Calculated properties

clean cobalt (0001) surface, reaction CoCp2 → C10H9Co* + H* (by C-H scission; CoCp2 = bis(cyclopentadienyl)cobalt) at a full inhibitor layer of butanethiol (bound by BuSH → C4H9S* + ½ H2; 6.1 per nm²), less one molecule per cell,, A = 1.47 nm², P = 10 Pa by transition-state theory on rev-vdW-DF2//r²SCAN+rVV10 (remark: not checked against measurements; a higher saddle may lie on the way; an unconfirmed saddle; assumes that the H is carried off; its electronic state is in doubt; with estimated vibrations) -> log10 of the net rate per site in s⁻¹ at 150 °C, ignoring competing reactions -11.4, log10 of the net rate per site in s⁻¹ at 250 °C, ignoring competing reactions -9.5, log10 of the net rate per site in s⁻¹ at 350 °C, ignoring competing reactions -8.2
a-HfO2 (6.7 OH/nm²), reaction [C8H17S]* + Hf(NMe2)4 → NMe2* + [C8H17S]Hf(NMe2)3 (Hf(NMe2)4 = tetrakis(dimethylamido)hafnium) at a full inhibitor layer of 1-octanethiol (bound by OctSH + OH* → C8H17S* + H2O; 4.2 per nm²), less one molecule per cell,, 1.19 nm² supercell by HSE06-D3(BJ)//r²SCAN+rVV10 (remark: not checked against measurements; one patch of a glass that a learned potential made) -> reaction energy from the separated reactants to the adsorbed products 0.00 eV
dried amorphous SiO2, with strained, exposed Si and 1.4 free OH per nm², reaction [C6H5N]H* + Hf(NMe2)4 → [C6H5N]Hf(NMe2)3* + HNMe2 (Hf(NMe2)4 = tetrakis(dimethylamido)hafnium) at a full inhibitor layer of aniline (bound by aniline → C6H6N* + H*; 1.4 per nm²), 1.45 nm² cell by rev-vdW-DF2//r²SCAN+rVV10 (remark: not checked against measurements; a higher saddle may lie on the way; an unconfirmed saddle; one patch of a glass that a learned potential made; the slab has a lower form) -> TS energy relative to separated reactants -0.20 eV, ETS − EIS, with the adsorbed state as initial state (IS) 1.43 eV
a-Al2O3 (7.2 OH/nm²) bearing O-Co(C5H5)* formed by O-H* + Cp2Co → O-Co(C5H5)* + CpH, reaction Co(C5H5)* + H2 → CoH(C5H5)* + H* (with that H on an atom that held the fragment), 1.11 nm² supercell by optB88-vdW//r²SCAN+rVV10 (remark: not checked against measurements; its electronic state is in doubt; one patch of a glass that a learned potential made; the precursor's own reaction is doubtful; the reference surface isn't in its lowest form; the slab has a lower form) -> TS energy relative to separated reactants 0.29 eV
bare TiN(100) surface, reaction [C5H7O2]* + Mo(CO)6 → [C5H7O2]Mo(CO)5* + CO at a full inhibitor layer of acetylacetone (enol) (bound by Hacac → C5H7O2* + ½ H2; 3.4 per nm²), A = 1.78 nm², P = 10 Pa by transition-state theory on optB88-vdW//r²SCAN+rVV10 (remark: not checked against measurements; from a constrained structure, not a true saddle; its electronic state is in doubt; the final products' energy is unknown; with estimated vibrations) -> log10 of the net rate per site in s⁻¹ at 150 °C, ignoring competing reactions -46.2, log10 of the net rate per site in s⁻¹ at 250 °C, ignoring competing reactions -37.7, log10 of the net rate per site in s⁻¹ at 350 °C, ignoring competing reactions -32.0
clean tungsten (110) surface, reaction [C6H6N]* + ZrCl4 → Cl* + [C6H6N]ZrCl3* at a full inhibitor layer of aniline (bound by aniline → C6H6N* + ½ H2; 2.7 per nm²), A = 1.48 nm², P = 10 Pa by transition-state theory on rev-vdW-DF2//r²SCAN+rVV10 (remark: not checked against measurements; from a constrained structure, not a true saddle; with estimated vibrations) -> log10(k/s⁻¹) from the adsorbed state at 250 °C 12.7
Si(100)-(2×1), with one H on each dimer atom, carrying the product of Si-H* + Ru(cymene)(chd) → Si-Ru(cymene)(chd·H)*, H2 adsorbed, 1.18 nm² supercell by transition-state theory on HSE06-D3(BJ)//r²SCAN+rVV10 (remark: not checked against measurements; the precursor's own reaction is doubtful) -> Arrhenius desorption activation energy of the intact molecule at 250 °C 0.00 eV, decadic logarithm of the molecular desorption rate constant in s⁻¹ at 150 °C 11.9, decadic logarithm of the molecular desorption rate constant in s⁻¹ at 250 °C 11.9, decadic logarithm of the molecular desorption rate constant in s⁻¹ at 350 °C 11.9, decadic logarithm of the molecular desorption rate constant in s⁻¹ at 450 °C 11.9
amorphous MoO3 with 4.1 OH per nm² (a model of molybdenum's native oxide), carrying the product of O-H* + Ru(EtCp)(dmpd) → O-Ru(EtCp)* + Hdmpd, reaction Ru(EtCp)* + H2 → RuH* + EtCpH, 1.46 nm² supercell by r²SCAN+rVV10 (remark: not checked against measurements; one patch of a glass that a learned potential made; the precursor's own reaction is doubtful) -> reaction energy between isolated reactants and isolated products 2.51 eV
Cl/NH-terminated β-Si3N4(0001) (6.0 Cl nm⁻², 6.0 NH nm⁻²), reaction Cl* + MoF6 → F* + MoF5Cl, A = 1.50 nm², P = 10 Pa by transition-state theory on optB88-vdW//r²SCAN+rVV10 (remark: r2SCAN+rVV10 missed its lab check on sticking probabilities; with estimated vibrations) -> log10 of the net rate per site in s⁻¹ at 150 °C, ignoring competing reactions -18.3, log10 of the net rate per site in s⁻¹ at 250 °C, ignoring competing reactions -14.9, log10 of the net rate per site in s⁻¹ at 350 °C, ignoring competing reactions -12.5, log10 of the net rate per site in s⁻¹ at 450 °C, ignoring competing reactions -10.8
Si0.5Ge0.5(100) with Si–Ge dimers each carrying OH on the Si and H on the Ge, the OH alternating sides along the row, reaction O-H* + Hf(NMe2)4 → O-Hf(NMe2)3* + HNMe2 (Hf(NMe2)4 = tetrakis(dimethylamido)hafnium) at a full inhibitor layer of (dimethylamino)trimethylsilane (bound by SiMe3(NMe2) + H* → SiC3H9* + C2H7N; 3.3 per nm²), less one molecule per cell,, A = 1.22 nm², P = 10 Pa by transition-state theory on ωB97M-V//r²SCAN+rVV10 (remark: not checked against measurements; from a constrained structure, not a true saddle; one random arrangement of the alloy; with estimated vibrations) -> log10 of the net rate per site in s⁻¹ at 150 °C, ignoring competing reactions 0.8, log10 of the net rate per site in s⁻¹ at 250 °C, ignoring competing reactions -0.6, log10 of the net rate per site in s⁻¹ at 350 °C, ignoring competing reactions -1.6
bare Pt(111), reaction C5H7O2* + H2O → Hacac + OH* at a full inhibitor layer of acetylacetone (enol) (bound by Hacac → C5H7O2* + ½ H2; 2.4 per nm²), 1.67 nm² cell by optB88-vdW//r²SCAN+rVV10 (remark: r2SCAN+rVV10 missed its lab check on layers' densities and losses; other bonds change too) -> reaction energy from the separated reactants to the adsorbed products 0.18 eV, reaction energy between isolated reactants and isolated products 1.07 eV, by-product desorption energy 0.90 eV
OH-terminated a-TiO2 (4.1 groups/nm²) following O–H* + Mo[NC(CH3)3]2[N(CH3)2]2(g) → O–Mo[NC(CH3)3]2[N(CH3)2]* + HN(CH3)2(g), reaction Mo(NtBu)2(NMe2)* + H2 → MoH(NtBu)(NHtBu)(NMe2)* (with further changes of bonds), 1.46 nm² supercell by r²SCAN+rVV10 (remark: one patch of a glass that a learned potential made; other bonds change too; the precursor's own reaction is doubtful) -> Bader charge on the reacting Mo atom in the transition state 2.32 e, Bader charge on the reacting N atom in the transition state -1.11 e
bare CoSi2(111), ending in a Si-Co-Si trilayer, RuO4 adsorbed, 1.10 nm² cell by transition-state theory on rev-vdW-DF2//r²SCAN+rVV10 (remark: not checked against measurements) -> Arrhenius desorption activation energy of the intact molecule at 250 °C 4.87 eV, decadic logarithm of the molecular desorption rate constant in s⁻¹ at 150 °C -40.3, decadic logarithm of the molecular desorption rate constant in s⁻¹ at 250 °C -29.2, decadic logarithm of the molecular desorption rate constant in s⁻¹ at 350 °C -21.7, decadic logarithm of the molecular desorption rate constant in s⁻¹ at 450 °C -16.2
clean copper (111) surface, tricarbonyl(trimethylenemethane)ruthenium adsorbed on a full inhibitor layer of HCOOH (bound by HCOOH → CHO2* + ½ H2; 6.7 per nm²), less one molecule per cell,, A = 1.48 nm², P = 10 Pa by transition-state theory on rev-vdW-DF2//r²SCAN+rVV10 (remark: not checked against measurements; with estimated vibrations) -> base-10 logarithm of the equilibrium fractional coverage of the intact adsorbate at 250 °C, without reactions -8.3
Cu2O(100) with 5.6 bridging OH per nm² (a model of copper's native oxide), carrying the product of O-H* + Ru(dmpd)2 → O-Ru(dmpd)* + Hdmpd, reaction Ru(dmpd)* + H2 → RuH* + Hdmpd, A = 1.43 nm², P = 10 Pa by transition-state theory on r²SCAN+rVV10 (remark: not checked against measurements; a bond of the adsorbed molecule is much longer than in the gas; a spin crossing wasn't calculated; the precursor's own reaction is doubtful; the product can fall back, so it assumes a further step that takes 1 s; the reference surface relaxed to a lower form) -> log10 of the net rate per site in s⁻¹ at 150 °C, ignoring competing reactions -7.9, log10 of the net rate per site in s⁻¹ at 250 °C, ignoring competing reactions -8.4, log10 of the net rate per site in s⁻¹ at 350 °C, ignoring competing reactions -8.4, log10 of the net rate per site in s⁻¹ at 450 °C, ignoring competing reactions -6.0
uncovered cubic TaN(100) in a distorted form, reaction Ru(EtCp)(NC4H4) → Ru(NC4H4)* + EtCp* (Ru(EtCp)(NC4H4) = (ethylcyclopentadienyl)(pyrrolyl)ruthenium), A = 1.54 nm², P = 10 Pa by transition-state theory on optB88-vdW//r²SCAN+rVV10 (remark: r2SCAN+rVV10 missed its lab check on sticking probabilities; a higher saddle may lie on the way; a structure isn't fully relaxed; crowded by its periodic images; its electronic state is in doubt; the adsorbed molecule has a nearly broken bond; the ideal slab's distortion is peculiar to this cell; the product can fall back, so it assumes a further step that takes 1 s; with estimated vibrations) -> log10 of the net rate per site in s⁻¹ at 150 °C, ignoring competing reactions -6.0, log10 of the net rate per site in s⁻¹ at 250 °C, ignoring competing reactions -4.9, log10 of the net rate per site in s⁻¹ at 350 °C, ignoring competing reactions -4.1, log10 of the net rate per site in s⁻¹ at 450 °C, ignoring competing reactions -3.5
bare NiAl(110) surface, tetrakis(dimethylamido)hafnium adsorbed on a full inhibitor layer of butanethiol (bound by BuSH → C4H9S* + ½ H2; 6.5 per nm²), A = 0.92 nm², P = 10 Pa by transition-state theory on rev-vdW-DF2//r²SCAN+rVV10 (remark: not checked against measurements; crowded by its periodic images; with estimated vibrations) -> base-10 logarithm of the equilibrium fractional coverage of the intact adsorbate at 250 °C, without reactions -10.8
Ru(0001), with a full layer of H in fcc hollows versus amorphous HfO2 with 6.7 OH per nm², initial uptake of tetrakis(dimethylamido)hafnium with no inhibitor, precursor at 10 Pa by transition-state theory on rev-vdW-DF2//r²SCAN+rVV10 (no better than guessing on published processes) (remark: this method missed its lab check on sticking probabilities; first steps on ideal surfaces, not a film's selectivity; one patch of a glass that a learned potential made; the limits are for a further step that takes 1 s or no time; this approach missed its lab check on selectivity; uptake on H-covered Ru is rough) -> lower bound on log10 of the H/Ru-to-HfO2 uptake rate ratio (150 °C) -8.5, lower bound on log10 of the H/Ru-to-HfO2 uptake rate ratio (250 °C) -8.3, lower bound on log10 of the H/Ru-to-HfO2 uptake rate ratio (350 °C) -7.9, upper bound on log10 of the H/Ru-to-HfO2 uptake rate ratio (150 °C) -2.9, upper bound on log10 of the H/Ru-to-HfO2 uptake rate ratio (250 °C) -3.6, upper bound on log10 of the H/Ru-to-HfO2 uptake rate ratio (350 °C) -3.8
AlN(0001), with NH2 on three in four of the top Al atoms and NH3 on the rest, carrying the product of N-H* + Ru(acac)2(CO)2 → N-Ru(acac)(CO)2* + Hacac, reaction Ru(acac)(CO)2* + H2 → RuH(CO)2* + Hacac, A = 1.00 nm², P = 10 Pa by transition-state theory on rev-vdW-DF2//r²SCAN+rVV10 (remark: not checked against measurements; the polar slab has an unscreened field; the precursor's own reaction is doubtful) -> Ea,des of the gaseous product at 250 °C (Arrhenius) 0.65 eV, 250 °C desorption rate constant of the gaseous product, as log10(k/s⁻¹) 10.6
wurtzite-structure (B4) CoO(0001) with 5.7 bridging OH per nm², standing in for the native oxide of cobalt, reaction MoO2Cl2 → MoO2Cl* + Cl* at a full inhibitor layer of acetylacetone (enol) (bound by Hacac + OH* → C5H7O2* + H2O; 2.8 per nm²), less one molecule per cell,, 1.40 nm² supercell by r²SCAN+rVV10 (remark: not checked against measurements; from a constrained structure, not a true saddle) -> TS energy relative to separated reactants -2.55 eV, transition-state energy difference between the inhibited and uninhibited surfaces (inhibited − uninhibited, each at its best site) -0.07 eV
hydroxylated h-La2O3(0001) with 10.0 OH nm⁻², reaction O-H* + Hf(NMe2)4 → O-Hf(NMe2)3* + HNMe2 (Hf(NMe2)4 = tetrakis(dimethylamido)hafnium) at a full inhibitor layer of aniline (bound by aniline + OH* → C6H6N* + H2O; 3.3 per nm²), less one molecule per cell,, A = 1.20 nm², P = 10 Pa by transition-state theory on HSE06-D3(BJ)//r²SCAN+rVV10 (remark: not checked against measurements; the slab has a lower form; the surface has many forms, and lower ones may exist; with estimated vibrations) -> log10 of the net rate per site in s⁻¹ at 150 °C, ignoring competing reactions -6.8, log10 of the net rate per site in s⁻¹ at 250 °C, ignoring competing reactions -6.7, log10 of the net rate per site in s⁻¹ at 350 °C, ignoring competing reactions -6.6
clean molybdenum (110) surface, reaction MoF6 → MoF4* + F* + F* at a full inhibitor layer of 3-hexyne (bound by hexyne → C6H9* + ½ H2; 3.3 per nm²), 1.54 nm² supercell by r²SCAN+rVV10 (remark: not checked against measurements; the inhibitors move aside, over an unknown barrier; the top is only an upper limit; the top may be a constrained point on the way into the layer) -> TS energy relative to separated reactants -0.90 eV
bare Ru(10-10), reaction Ru(EtCp)2 → C14H17Ru* + H* (by C-H scission; Ru(EtCp)2 = bis(ethylcyclopentadienyl)ruthenium) at a full inhibitor layer of aniline (bound by aniline → C6H6N* + ½ H2; 3.3 per nm²), 0.92 nm² cell by rev-vdW-DF2//r²SCAN+rVV10 (remark: not checked against measurements; its electronic state is in doubt; r2SCAN+rVV10's magnetism here may be an artefact; the inhibitors move aside, over an unknown barrier) -> TS energy relative to separated reactants 1.34 eV, transition-state energy difference between the inhibited and uninhibited surfaces (inhibited − uninhibited, each at its best site) 4.61 eV, reaction energy from the separated reactants to the adsorbed products 0.99 eV
amorphous WO3 with 4.1 OH per nm² (a model of tungsten's native oxide), reaction C4H10O3P* + H* → C4H10 + HO3P* at a full inhibitor layer of butylphosphonic acid (bound by BuPO3H2 + OH* → PC4H10O3* + H2O; 1.4 per nm²), 1.46 nm² cell by r²SCAN+rVV10 (remark: this method missed its lab check on layers' densities and losses; one patch of a glass that a learned potential made; other bonds change too) -> energy of reaction to the adsorbed products 0.73 eV, reaction energy including product desorption 1.13 eV, by-product desorption energy 0.39 eV